DFT results

Formula & Space group & Case & Method & Remark & Work function [eV] \\
\hline
Sn3CuO4 & Amm2 & nanosheet, thickness of 2 layers & r²SCAN+SOC & doubtful & 4.7 \\
Pd4NiIn5(110) surface & P4/mmm & thickness t = 4.5 Å & HSE & - & 4.5 \\